LDA predicts that ordered ZnS0.5Se0.5 [No. 156] has an atomic volume of 20.2 Å3/atom.